Computed values

Compound; Symmetry; System; Functional; Remark; Result; lab value
Sr16OsW7O40; P1; -; r²SCANh; -; V/N 13.7 Å3/atom; -
UVO₅; Pbcm, no. 57; -; r²SCAN+U; -; "G 69 GPa; elastic modulus 181 GPa"; -
PbCu16Be7Ge7SiSe32; P-42m; -; HSE06; -; "calculated density 5.37 g/cm3; decomposition energy ΔEd (compound minus competing phases) 41 meV per atom"; -
Mn₆TiO₈; Fm-3m, no. 225; (311) surface; r²SCAN; may be polar; surface energy γ 1.12 J m⁻²; -
SrPtAl₄; Pmma, no. 51; (101) surface; r²SCAN; -; work function φ 3.52 eV; -
Ba₄Sc₃O₈; I4/mmm, no. 139; (112) surface; r²SCAN; -; surface energy γ 0.69 J m⁻²; -
CsGaTi₂O₆; Immm, no. 71; (010) surface; r²SCAN+rVV10; -; "E_vac − E_VBM (semilocal DFT) 3.42 eV; electron affinity (semilocal DFT) -0.08 eV"; -
Ca3Y2GeS4; C2/m; (30-1) surface; r²SCAN; -; surface energy γ 0.60 J m⁻²; -
Na₂W₂O₇; Cmce, no. 64; -; HSE06; -; calculated bandgap 5.42 eV; -
Li7Sr8Mg3Ga8Al14N31; P1; -; r²SCAN; -; V/N 12.1 Å3/atom; -
TiO; Pm-3m; -; r²SCAN; -; "calculated density 4.76 g/cm3; decomposition energy ΔEd (compound minus competing phases) 144 meV per atom; cohesive energy per atom 6.42 eV per atom; DOS at EF 0.57 per eV per atom"; "TiO (fcc, Fm-3m): density 4.95 g/cm³; TiO (phase not stated): cohesive energy 1238.8 kJ/mol (enthalpy of atomisation at 298.15 K)"
CaSiN₂; Pbca, no. 61; -; r²SCAN; -; net magnetic moment μ 0.00 μ_B/atom; -